{"formula": "double perovskite strontium iron rhenium oxide(101) surface", "sg": "I4/m", "case": "top layer a half-occupied layer of Fe, then O", "xc": "r²SCAN", "mean in-plane tensile surface stress [N/m]": -1.3}
{"formula": "Heusler Ni2MnSn", "sg": "Fm-3m", "case": "(111) surface, ending in half a plane of Mn over Ni", "xc": "r²SCAN", "mean in-plane tensile surface stress [N/m]": 0.4}
{"formula": "Ti5N2(001) surface", "sg": "C2/c", "case": "top layer Ti, then Ti and N", "xc": "r²SCAN", "mean in-plane tensile surface stress [N/m]": 0.6}
{"formula": "L12 TiPd3(111) surface", "case": "top layer TiPd3, then TiPd3", "xc": "r²SCAN", "mean in-plane tensile surface stress [N/m]": 2.0}